{"compound": "α-Al2O3", "space_group": "R-3c", "system": "fluorine at the oxygen position, q = +1", "method": "DFT-r2SCAN", "remark": "such values missed their lab check, which had only other elements", "initial-state Al 2p binding-energy shift from the perfect crystal (mean over 2 atoms 1.9 Å from the defect's centre) [eV]": 0.75, "initial-state Al 2p binding-energy shift from the perfect crystal (mean over 2 atoms 2.2 Å from the defect's centre) [eV]": 0.71}